Simulation summary

When KYVCl6 (P-31c) is calculated with r2SCAN+U+rVV10 shifted to the HSE06 gap, the photon energy hν at the 1 per micron onset of direct absorption is 4.33 eV, the calculated energy difference ΔE (absorption onset minus band gap) is 0.17 eV, the photon energy hν at the 10 per micron onset of direct absorption is 6.86 eV, the optical absorption coefficient for vertical transitions at a wavelength of 589 nm is 0.00 per μm and the limiting efficiency of a 0.5-micrometre-thick solar cell based on the direct absorption spectrum is 0.0 %.